Computed values

SrScSb (space group P4/nmm); r2SCAN+rVV10, with faces that a learned potential relaxed and DFT didn't; nanoparticle formation energy ΔE$_f$ at a size of 5 nm, using slab models relaxed only with a machine-learned interatomic potential: -0.787 eV/atom
Cs1 O6 Ti3 (space group C2/m); r2SCAN, with faces that a learned potential relaxed and DFT didn't; nanoparticle formation energy ΔE$_f$ at a size of 5 nm, using slab models relaxed only with a machine-learned interatomic potential: -3.041 eV/atom
Ba4 Nb12 O19 (space group I4/mmm); r2SCAN, with faces that a learned potential relaxed and DFT didn't; nanoparticle formation energy ΔE$_f$ at a size of 5 nm, using slab models relaxed only with a machine-learned interatomic potential: -2.509 eV/atom
K1 O5 Te1 V1 (space group P2$_1$/c); r2SCAN+rVV10, with faces that a learned potential relaxed and DFT didn't; nanoparticle formation energy ΔE$_f$ at a size of 5 nm, using slab models relaxed only with a machine-learned interatomic potential: -1.993 eV/atom
ordered Cs$_{0.5}$Li$_{0.5}$Ni$_6$SbO$_9$ (space group Cm); r2SCAN+U, with faces that a learned potential relaxed and DFT didn't; nanoparticle formation energy ΔE$_f$ at a size of 5 nm, using slab models relaxed only with a machine-learned interatomic potential: -1.305 eV/atom
N2 Na1 Sc6 (space group P3); r2SCAN, with faces that a learned potential relaxed and DFT didn't; nanoparticle formation energy ΔE$_f$ at a size of 5 nm, using slab models relaxed only with a machine-learned interatomic potential: -0.770 eV/atom
Dy1 La1 O3 (space group Pnma); PBEsol, with faces that a learned potential relaxed and DFT didn't; nanoparticle formation energy ΔE$_f$ at a size of 5 nm, using slab models relaxed only with a machine-learned interatomic potential: -3.382 eV/atom
hexagonal diamond Si (space group P6$_3$/mmc); r2SCAN, with faces that a learned potential relaxed and DFT didn't; nanoparticle formation energy ΔE$_f$ at a size of 5 nm, using slab models relaxed only with a machine-learned interatomic potential: 0.270 eV/atom
Co1 Fe4 Te4 (space group I4); r2SCAN, with faces that a learned potential relaxed and DFT didn't; nanoparticle formation energy ΔE$_f$ at a size of 5 nm, using slab models relaxed only with a machine-learned interatomic potential: 0.011 eV/atom
H1 I1 La5 Si2 (space group I4/mcm), face: (0 0 1); PBEsol, with faces that a learned potential relaxed and DFT didn't; nanoparticle formation energy ΔE$_f$ at a size of 5 nm, using slab models relaxed only with a machine-learned interatomic potential: -0.525 eV/atom
Ca1 O4 Sb2 (space group P4$_2$/mbc); r2SCAN+rVV10, with faces that a learned potential relaxed and DFT didn't; nanoparticle formation energy ΔE$_f$ at a size of 5 nm, using slab models relaxed only with a machine-learned interatomic potential: -1.922 eV/atom
rutile CrO2 (space group P42/mnm), face: (0 0 1); r2SCAN, with faces that a learned potential relaxed and DFT didn't; nanoparticle formation energy ΔE$_f$ at a size of 5 nm, using slab models relaxed only with a machine-learned interatomic potential: -2.098 eV/atom
Cs1 Sc2 Te2 (space group I4/mmm), face: (0 0 1); r2SCAN, with faces that a learned potential relaxed and DFT didn't; nanoparticle formation energy ΔE$_f$ at a size of 5 nm, using slab models relaxed only with a machine-learned interatomic potential: -0.985 eV/atom
Co2 N1 Zr4 (space group Fd-3m); r2SCAN, with faces that a learned potential relaxed and DFT didn't; nanoparticle formation energy ΔE$_f$ at a size of 5 nm, using slab models relaxed only with a machine-learned interatomic potential: -0.430 eV/atom
In2(TeO3)3 (space group P63/m); PBEsol, with faces that a learned potential relaxed and DFT didn't; nanoparticle formation energy ΔE$_f$ at a size of 5 nm, using slab models relaxed only with a machine-learned interatomic potential: -1.159 eV/atom
Al1 La2 Mn2 Na2 O10 (space group I4/mmm), face: (0 0 1); r2SCAN, with faces that a learned potential relaxed and DFT didn't; nanoparticle formation energy ΔE$_f$ at a size of 5 nm, using slab models relaxed only with a machine-learned interatomic potential: -2.580 eV/atom
Pt4 W1 (space group I4/m); r2SCAN, with faces that a learned potential relaxed and DFT didn't; nanoparticle formation energy ΔE$_f$ at a size of 5 nm, using slab models relaxed only with a machine-learned interatomic potential: 0.059 eV/atom
La1 Nb2 O6 (space group Pmma); r2SCAN, with faces that a learned potential relaxed and DFT didn't; nanoparticle formation energy ΔE$_f$ at a size of 5 nm, using slab models relaxed only with a machine-learned interatomic potential: -3.046 eV/atom
Ga1 La1 Sb2 (space group Cmcm); r2SCAN+rVV10, with faces that a learned potential relaxed and DFT didn't; nanoparticle formation energy ΔE$_f$ at a size of 5 nm, using slab models relaxed only with a machine-learned interatomic potential: -0.657 eV/atom
Na1 Sb1 Ta2 (space group P4/nmm); r2SCAN+rVV10, with faces that a learned potential relaxed and DFT didn't; nanoparticle formation energy ΔE$_f$ at a size of 5 nm, using slab models relaxed only with a machine-learned interatomic potential: -0.048 eV/atom
Bi2 K4 Pt3 (space group P-62m), face: (0 0 1); r2SCAN, with faces that a learned potential relaxed and DFT didn't; nanoparticle formation energy ΔE$_f$ at a size of 5 nm, using slab models relaxed only with a machine-learned interatomic potential: -0.168 eV/atom
Mg1 Zr1 (space group P4/nmm), face: (0 0 1); r2SCAN, with faces that a learned potential relaxed and DFT didn't; nanoparticle formation energy ΔE$_f$ at a size of 5 nm, using slab models relaxed only with a machine-learned interatomic potential: 0.227 eV/atom
Cs1 Sb2 Sc6 Te7 (space group P-31m); r2SCAN+rVV10, with faces that a learned potential relaxed and DFT didn't; nanoparticle formation energy ΔE$_f$ at a size of 5 nm, using slab models relaxed only with a machine-learned interatomic potential: -1.202 eV/atom
Bi4 La1 Ti3 (space group Fmmm); r2SCAN+rVV10, with faces that a learned potential relaxed and DFT didn't; nanoparticle formation energy ΔE$_f$ at a size of 5 nm, using slab models relaxed only with a machine-learned interatomic potential: -0.387 eV/atom
GaTiO3F (space group P42/m), face: (6 6 1); r2SCAN, with faces that a learned potential relaxed and DFT didn't; nanoparticle formation energy ΔE$_f$ at a size of 5 nm, using slab models relaxed only with a machine-learned interatomic potential: -2.803 eV/atom
Ba1 Ga5 La2 (space group R-3m); r2SCAN+rVV10, with faces that a learned potential relaxed and DFT didn't; nanoparticle formation energy ΔE$_f$ at a size of 5 nm, using slab models relaxed only with a machine-learned interatomic potential: -0.557 eV/atom
KHf12B16Bi7 (space group Pm); r2SCAN+rVV10, with faces that a learned potential relaxed and DFT didn't; nanoparticle formation energy ΔE$_f$ at a size of 5 nm, using slab models relaxed only with a machine-learned interatomic potential: -0.647 eV/atom
Gd1 O6 Sc1 W1 (space group P321); BEEF-vdW, with faces that a learned potential relaxed and DFT didn't; nanoparticle formation energy ΔE$_f$ at a size of 5 nm, using slab models relaxed only with a machine-learned interatomic potential: -2.888 eV/atom
C1 La3 Li2 (space group I4/mmm), face: (0 0 1); r2SCAN, with faces that a learned potential relaxed and DFT didn't; nanoparticle formation energy ΔE$_f$ at a size of 5 nm, using slab models relaxed only with a machine-learned interatomic potential: 0.164 eV/atom
Cu1 F6 Na3 (space group Ia-3); r2SCAN+U, with faces that a learned potential relaxed and DFT didn't; nanoparticle formation energy ΔE$_f$ at a size of 5 nm, using slab models relaxed only with a machine-learned interatomic potential: -2.423 eV/atom
LiNbO3-type FeScO$_3$; PBEsol, with faces that a learned potential relaxed and DFT didn't; nanoparticle formation energy ΔE$_f$ at a size of 5 nm, using slab models relaxed only with a machine-learned interatomic potential: -2.282 eV/atom
NdYC (space group R-3m); rev-vdW-DF2, with faces that a learned potential relaxed and DFT didn't; nanoparticle formation energy ΔE$_f$ at a size of 5 nm, using slab models relaxed only with a machine-learned interatomic potential: -0.054 eV/atom